{"formula": "a-InGaZnO (In:Ga:Zn = 3:1:2)", "case": "O atom (bonded to 1 In and 2 Zn; 3.45 Å from the defect) at an O vacancy (charge +2; the missing O was bonded to 1 In, 1 Ga and 2 Zn; nearest metals Ga at 1.9 Å, In at 2.4 Å, Zn at 2.4 Å, Zn at 2.9 Å and Zn at 3.0 Å)", "xc": "LAK on r²SCAN geometries", "remark": "such values missed their lab check; a learned potential made the glass; includes a lasting rearrangement of the glass", "NQCC C_Q for ¹⁷O [MHz]": 3.91}
{"formula": "single N-for-O substitution in amorphous-phase Ga₂O₃", "case": "site: O, original coordination: 4 Ga (1.86, 1.94, 2.05, 2.08 Å)", "xc": "DFT (r2SCAN)", "remark": "a learned potential made the glass; not checked against measurements, and a related check on crystals missed; one site in one model", "ΔE_rxn of O vacancy filling (½N₂ reference, charge 0 → -1, EF = EC, negative when favored) [eV]": -0.47, "ΔE_rxn of O vacancy filling (½N₂ reference, charge +2 → -1, EF = EC, negative when favored) [eV]": -1.28}
{"formula": "bare Cu(111)", "case": "N atom (in C2H6N; bonded to 2 C, and to 2 Cu of the surface) of the adsorbed product of the step SiMe3(NMe2) → SiMe3* + NMe2*, coverage 1.14 per nm²", "xc": "PBEsol ΔSCF on r²SCAN+rVV10 geometries", "remark": "not checked against measurements; the product may have lower forms", "N 1s core-electron binding energy shift (ΔCEBE) from N with 2 C and one Si as bonded neighbours in an isolated DMATMS molecule, adsorbate-free work function added [eV]": -1.11}
{"formula": "reaction SiH3N(CH3)2* → N(CH3)2* + SiH3* on Si-terminated tetragonal MoSi2(112) precovered with 12.1 O per nm²", "case": "slab area 1.24 × 10⁻¹⁴ cm² per cell", "xc": "rev-vdW-DF2", "remark": "this method missed its lab check on clean surfaces' barriers; the layer has a lower arrangement that the search missed; the surface itself rearranges; may include a further rebuilding of the surface", "transition-state destabilization relative to the clean surface, both energies referenced to the gas (positive = less stable) [eV]": 0.70}
{"formula": "gas-phase dissociative ionization e⁻ + CuH(acac) → Cu(acac) + H⁺ + 2 e⁻", "case": "acac: acetylacetonato", "xc": "B2GP-PLYP-D3(BJ)//ωB97X-D3(BJ)", "remark": "not checked against measurements", "thermochemical threshold at 0 K [eV]": 14.76}
{"formula": "H₃PO₄-promoted Si–N hydrolysis of the silicon nitride model cluster Si(NHSiH₃)(NH₂)₂-NHSiH₃ in water", "case": "3 additional explicit H₂O, etchant at 1 mol L⁻¹, associative reaction path", "xc": "ωB97M-V/C-PCM//B3LYP-D4", "remark": "this method missed its lab check; probably overstates the barrier, as another protonated group would leave first; ωB97M-V's Si-N barriers are far below those from measured etch rates", "maximum Gibbs energy rise from the reactants or any minimum to a later transition state at 25 °C [kJ/mol]": 52.3, "decadic logarithm of the Eyring–Polanyi rate per bond in s⁻¹ at 25 °C with etchant at 1 mol dm⁻³": 3.6}
{"formula": "Mo(110) with its terrace covered by 5.4 Cl per nm²", "case": "etch step *MoCl2 + *Cl → MoCl3(g) (the Mo is an adatom, and takes Cl from the terrace), periodic surface cell, 1.12 nm² in area", "xc": "RPBE//r²SCAN+rVV10", "remark": "not checked against measurements; the open-shell product is less sure", "ΔE_rxn including desorption of the products [eV]": 3.14, "E_des of the product from its lowest-energy adsorbed state found [eV]": 2.52}
{"formula": "SiO₂ glass", "case": "one He atom, site of lowest insertion energy in one supercell, nearest atom of the unperturbed glass 3.05 Å from its center, tightest contact He–O 3.05 Å", "xc": "PBE0-D3(BJ) on r²SCAN+rVV10 geometries", "remark": "not checked against measurements; a learned potential made the glass", "insertion energy (from the gas phase, negative when bound) [eV]": -0.06}
{"formula": "α-Al₂O₃", "sg": "R-3c", "case": "Al-site C paired with Al-site Y, charge +1, C1 symmetry, local vibrational mode: the 2nd highest of 3", "xc": "HSE06 at r²SCAN's lattice", "remark": "its lab check passed, but had no case like this", "harmonic frequency [cm-1]": 1454}
{"formula": "hydrogen-doped In₂O₃ (Ia-3) with [H_O] = 1.9×10²¹ cm⁻³ (4.17% of that sublattice)", "case": "neutral dopants in a periodic supercell, undoped r2SCAN lattice parameters, without SOC", "xc": "LAK on r²SCAN geometries", "remark": "not checked against measurements", "energy of the lowest VBM-derived level in the doped crystal relative to the undoped VBM [eV]": -0.100, "spectral weight of the lowest VBM-derived level [%]": 33, "Ev(doped) − Ev(undoped) for the second-lowest sublevel of the split edge [eV]": -0.010, "second-lowest-sublevel spectral weight of the split valence band edge Ev [%]": 58}
{"formula": "bixbyite In₂O₃", "case": "O-site F paired with In-site Si, lowest-energy structure taken separately for each charge", "xc": "DFT (r2SCAN)", "remark": "not checked against measurements", "lowest eigenvalue of the elastic dipole tensor in charge state +2, with the Fermi level at the VBM (positive for lattice expansion) [eV]": -10.0, "intermediate principal value of the elastic dipole tensor (positive = expansive) for charge state +2, Fermi level at the VBM [eV]": -6.9, "largest principal value of the elastic dipole tensor in charge state +2 with the Fermi level at the VBM (positive for lattice expansion) [eV]": -3.3}
{"formula": "reaction 3 Ir(CH2CHCH2)(CO)3(g) + SiHCl3(g) + 5/2 H2(g) → Ir3Si(s) + 3 CH3CHCH2(g) + 9 CO(g) + 3 HCl(g)", "xc": "CCSD(T) with measured sublimation enthalpies and rev-vdW-DF2's formation energy of the solid", "enthalpy of reaction at 298 K [eV]": 2.94}